Calculated properties

Compound	System	Functional	Remark	Standard Gibbs energy change (ΔG°, 25 °C) [kJ/mol]
aqueous conversion of [Sn(NO3)(OH)(H2O)] (seesaw, singlet, ligand bound by 2 O) to [Sn(NO3)(OH)(H2O)3] (square pyramidal, singlet, ligand bound by 1 O)	balanced by liquid water; ligand, in any protonation state: nitrate	ωB97M-V/SMD//B3LYP-D4 with 12 explicit outer waters and a learned potential's vibrations	not checked against measurements; unsure by about 10 kJ/mol; a species may have a lower form	14.0